Ni5ZnP (P4/mmm), tellurium replacing phosphorus (Te(P)), substituted fraction x = 1/4; r²SCAN; density of states within about 0.4 eV of the Fermi level: 0.862 states/eV per atom
Cr5NiS8 (P-1); PBEsol (remark: not the ground state); density of states within about 0.4 eV of the Fermi level: 0.570 states/eV per atom; spin polarisation near the Fermi level: 24.56 %; largest spin moment on one atom: 2.443 μB
SrPd2Ga5 (Immm); r2SCAN+SOC; density of states within about 0.4 eV of the Fermi level: 0.296 states/eV per atom
Sr2Cu (C2/m); SOGGA; density of states within about 0.4 eV of the Fermi level: 0.827 states/eV per atom